According to optB86b-vdW, the ML MoSe2/ML In2S3 vdW heterostructure (In2S3 in the polar α-In2Se3 phase) (2×2 on √3×√3R30° cells, polar layer strained, change on switching the dipole from away from MoSe2 to toward it) (remark: not checked against measurements; rough, as the gap is nearly or fully closed) has a change in the electrostatic potential step ΔV (vacuum above minus vacuum below) of 2.679 V.